First-principles data

HSEsol predicts that Al4As3Sb in No. 160 (+2% uniaxial strain parallel to [0001]) has a computed min. direct gap of 1.290 eV and a hole eff. mass (directional harmonic avg.) of 0.264 mₑ.

GW (G0W0 from r²SCAN) gives silicon tetrafluoride (SiF4) in No. 15 (keeping the GeF4 lattice) a computed min. direct gap of 13.21 eV.